First-principles data

- N3Sc2Y (P-3m1): r²SCAN bulk modulus 195 GPa
- Hf3TiN4 (Pm-3m): PBE bulk modulus 268 GPa
- Ta6AlSi (Pm-3): SevenNet-l3i5 (machine-learned potential) bulk modulus 176 GPa
- fcc copper: SevenNet-0 (machine-learned potential) bulk modulus 143 GPa [observed: bulk modulus 139 GPa (99.90% pure)]
- CGe4Si3Sn2 (R3m): PET-MAD-S 1.6 (machine-learned potential) bulk modulus 72 GPa
- AlAs3Ga3Sb (Pmm2): GFN1-xTB (tight binding) bulk modulus 59 GPa
- Ca3O9Ti2Zr (P4/mmm): rigid-ion Morse (force field) bulk modulus 179 GPa
- SnSi5 (P3m1), on the lattice of GeSi5: PBE bulk modulus 103 GPa